Simulation summary

## monoclinic ferrous pyrophosphate in P21/c, No. 14
HSE06 hybrid DFT results
highest spin magnetic moment among all atomic sites: 3.551 μ_B

## Fe3Co in P4/nmm, (100) surface, 8.4 Å film
r2SCAN meta-GGA results
avg. NN distance r_NN: 2.409 angstrom
slab thickness d between the centres of the outermost atoms: 7.065 angstrom
minimum distance between any two atoms: 2.368 angstrom

## Sn4Ge3 in P1, neutral Ge vacancy (site 1 of 6), 28-atom cell
HSE06 hybrid DFT results
remark: doubtful: a label or description may not fit the structure that was computed
D(E) averaged from about 0.4 eV below to about 0.4 eV above E_F: 0.203 states/eV per atom

## tetragonal Hf4MoPd3 (110) in P4/mmm, No. 123, 9.2 Å thick
PET-OMAD-S (machine-learned potential) results
surface energy σ: 1.7 J/m2